First-principles data

Compound, Space group, System, Functional, Remark, Result
MoTe4W, -, "substitutional Nb on the W site in a sheet, site fraction 1/6", PET-OMat-S (machine-learned potential), -, substitutional energy -1.26 eV
NaSnGaF6, P312, "neutral F vacancy, 27-atom cell, from the pure elements", WC, doubtful: it includes the strain energy of another functional's geometry, ΔE_f 5.33 eV
BMn2Rh6, Fm-3m, -, PBEsol, -, heat of formation -0.16 eV/atom
(0001) In4Rh3 surface, R-3m, d_slab = 14.5 Å, MVS, -, workfunction 4.24 eV